Calculated properties

(110)-oriented SrHN surface (I4mm), slab thickness = 10.6 Å
functional: hybrid DFT (HSE06)
theoretical direct gap E_g,dir: 1.877 eV